{"formula": "orthorhombic NbVTi₂O₈", "sg": "C222, no. 21", "xc": "r²SCAN", "formation enthalpy [eV per atom]": -3.08}
{"formula": "Y2Co4In3", "sg": "P-3m1", "xc": "r²SCAN", "formation enthalpy [eV per atom]": -0.14}
{"formula": "tetragonal ScPtCu₂", "sg": "P4/mmm, no. 123", "xc": "r2SCAN-L", "formation enthalpy [eV per atom]": -0.49}
{"formula": "tetragonal BaSr₂SnO", "sg": "P4/mmm, no. 123", "xc": "PBEsol", "formation enthalpy [eV per atom]": -1.54}